DFT results

crystal, space group, functional, formation enthalpy [eV/atom]
HfSnO4, C2/c, r2SCAN, -2.76